Computed values

CsBrF6 in R-3m
functional: SevenNet-0 (machine-learned potential)
energy of formation: -1.53 eV/atom

tetragonal ordered In0.5Al0.5P0.25As0.75 in P-4m2, No. 115
functional: LDA
energy of formation: -0.33 eV/atom

tetragonal SnInPd2 in P4/mmm, No. 123
functional: N12
energy of formation: -0.57 eV/atom

Re2GaC in P63/mmc
functional: GGA-PBEsol
energy of formation: 0.29 eV/atom

tetragonal CuNb4Sc in P4/mmm, No. 123
functional: GGA-PBEsol
energy of formation: 0.13 eV/atom

tetragonal Zn3GaCu2 in P-4m2, No. 115
functional: WC
energy of formation: 0.04 eV/atom

orthorhombic As2Te2Se in Immm, No. 71
functional: r²SCAN
energy of formation: 0.06 eV/atom

tetragonal Sc3Mg5 in I4/mmm, No. 139
functional: vdW-DF2
energy of formation: -0.04 eV/atom

Nb5Sn in Cmmm
functional: r²SCAN
energy of formation: -0.13 eV/atom

RbScSbH in P3m1
functional: RPA@r2SCAN
energy of formation: -0.56 eV/atom

trigonal Zr2LuN3 in P-3m1, No. 164
functional: GGA-PBEsol
energy of formation: -1.95 eV/atom

SrCaRhGa in R3m
functional: GGA-PBEsol
energy of formation: -0.46 eV/atom

tetragonal Rb2SeCl4Br2 in I4/mmm, No. 139
functional: PET-MAD-S 1.6 (machine-learned potential)
energy of formation: -1.29 eV/atom

TiNb2V2N5 in P3m1
functional: PET-OMAD-S (machine-learned potential)
energy of formation: -1.39 eV/atom

rhombohedral Sn3Pb5Se8 in R-3m, No. 166
functional: r2SCAN+rVV10
remark: doubtful: it includes the strain energy of another functional's geometry
energy of formation: -0.58 eV/atom

Ti3Zn2Cd in Cmmm
functional: r2SCAN+D3(BJ)
energy of formation: -0.18 eV/atom

tetragonal BiAgMg in P4/nmm, No. 129
functional: WC
energy of formation: -0.15 eV/atom

Cd2MgSeTe2 in P3m1
functional: GGA-PBEsol
energy of formation: -0.59 eV/atom

CdHgZn2Te4 in R3m
functional: PET-MAD-S 1.6+D3(BJ) (machine-learned potential)
energy of formation: -0.45 eV/atom

trigonal ordered Zr0.5Ti1.5CS in P3m1, No. 156
functional: LDA
energy of formation: -1.49 eV/atom

orthorhombic ordered KAuSe0.5S0.5 in Pmc21, No. 26
functional: r2SCAN+SOC
energy of formation: -0.85 eV/atom

tetragonal ordered ZrTe0.75Se0.25 in I4mm, No. 107
functional: GGA-PBEsol
energy of formation: -1.01 eV/atom

VCoSi in F-43m
functional: GGA-PBEsol
energy of formation: -0.60 eV/atom

orthorhombic Cd4Mg2S5Se in Pmm2, No. 25
functional: HSE
energy of formation: -0.93 eV/atom